First-principles data

PBE predicts that a neutral Zr-on-Ta antisite (site 3 of 3) in Zr2Ta5C7 (P-1) (28-atom cell, from the pure elements) (remark: doubtful: it includes the strain energy of another functional's geometry) has a ΔEf of -0.4 eV. r2SCAN gives a neutral H interstitial defect in Mo-Al compound MoAl12 (Im-3, No. 204) (26-atom simulation cell, Mo-rich chemical potentials) (remark: doubtful: it includes the strain energy of another functional's geometry) a ΔEf of 0.5 eV. PBE predicts that a neutral O vacancy (next to 1 Si) in Zr2SiGeO8 (C2) (24-atom cell, from the pure elements) (remark: doubtful: it includes the strain energy of another functional's geometry) has a ΔEf of 5.5 eV. PBE predicts that a neutral O vacancy (site 5 of 6) in Hf3ZrO8 (hafnium zirconium oxide) (Amm2, No. 38) (24-atom cell, μi = μi(pure element)) has a ΔEf of 6.0 eV. PBEsol gives a neutral S vacancy in a sheet of Sb2SSeTe (35-atom cell, μi = μi(pure element)) a ΔEf of 1.4 eV. RPBE predicts that a neutral Se vacancy (4-fold site) in Bi2Se3O10 (C2/c, No. 15) (30-atom cell, μi = μi(pure element)) has a ΔEf of 2.7 eV. PBEsol predicts that a neutral Ni-on-Fe antisite (next to 4 Co, 4 Fe and 4 Ni) in Fe6Co3PdNi2 (Cmmm) (24-atom cell, from the pure elements) has a ΔEf of -0.2 eV. MACE-MPA-0 (machine-learned potential) gives neutral interstitial S in Mo2STe3 (P3m1, No. 156) (24-atom cell, μi = μi(pure element)) (remark: doubtful: it includes the strain energy of another functional's geometry) a ΔEf of 1.6 eV. PBEsol predicts that a neutral O vacancy in Cu2O (copper(I) oxide) (R-3m, No. 166) (24-atom simulation cell, O-rich chemical potentials) has a ΔEf of 2.6 eV. SevenNet-l3i5+D3(BJ) (machine-learned potential) predicts that a neutral Ga vacancy (site 4 of 4) in Ga4TeSe2S (P3m1, No. 156) (32-atom cell, μi = μi(pure element)) has a ΔEf of 2.2 eV. r2SCAN predicts that a neutral Ti-on-Hf antisite in Ti2HfCN2 (Imm2, No. 44) (30-atom cell, μi = μi(pure element)) has a ΔEf of 0.1 eV. SevenNet-l3i5 (machine-learned potential) predicts that a neutral F interstitial in trigonal Te (P3121) (27-atom cell, from the pure elements) has a ΔEf of -1.8 eV. TPSS predicts that a neutral Cu interstitial defect in trigonal lithium hexafluorozirconate (27-atom cell, μi = μi(pure element)) (remark: doubtful: it includes the strain energy of another functional's geometry) has a ΔEf of 5.2 eV. LDA predicts that a neutral Si-on-Sn antisite in SnSi3Ge4 (Pmm2, No. 25) (32-atom cell, μi = μi(pure element)) has a ΔEf of -0.1 eV. PBE gives a neutral H interstitial defect in TiSb2 (titanium diantimonide) (I4/mcm, No. 140) (24-atom simulation cell, Sb-rich chemical potentials) (remark: doubtful: it includes the strain energy of another functional's geometry) a ΔEf of 1.0 eV. revPBE+D3(BJ) predicts that a neutral Cd-on-Te antisite in Mg2Cd2Se3Te (Pmm2, No. 25) (32-atom cell, μi = μi(pure element)) (remark: doubtful: it includes the strain energy of another functional's geometry) has a ΔEf of 2.9 eV. PBEsol gives a neutral O interstitial defect in W2B (ditungsten boride) (I4/mcm, No. 140) (biaxially strained by -2% in the (001) plane, supercell of 24 atoms, tungsten-rich) (remark: doubtful: it includes the strain energy of another functional's geometry) a ΔEf of 0.9 eV. PBE gives a neutral Se-on-Pb antisite in B1 lead(II) selenide (32-atom simulation cell, Se-rich chemical potentials) (remark: doubtful) a ΔEf of 1.4 eV. PBE predicts that a neutral Sc-on-Nb antisite in ScNbB2 (scandium niobium boride) (Pmc21, No. 26) (32-atom cell, μi = μi(pure element)) has a ΔEf of 0.5 eV. PET-OMat-S (machine-learned potential) gives a neutral Te vacancy (next to 3 Re) in NbRe3S4Te4 (R3m, No. 160) (24-atom cell, μi = μi(pure element)) a ΔEf of 2.8 eV. LDA gives a neutral H interstitial defect in YScInN3 (yttrium scandium indium nitride) (P3m1, No. 156) (24-atom cell, μi = μi(pure element)) (remark: doubtful: it includes the strain energy of another functional's geometry) a ΔEf of 0.7 eV. PBEsol gives a neutral S vacancy (next to 1 Ga and 3 Li) in LiGaS2 (P3m1) (36-atom cell, from the pure elements) a ΔEf of 1.2 eV. LDA predicts that a neutral Te vacancy in Cd4Se3Te (P3m1, No. 156) (32-atom cell, μi = μi(pure element)) (remark: doubtful: it includes the strain energy of another functional's geometry) has a ΔEf of 3.2 eV. PBE gives a neutral Al vacancy in wurtzite AlAs (P63mc) (72-atom cell, Al-rich) (remark: doubtful: it includes the strain energy of another functional's geometry) a ΔEf of 3.7 eV.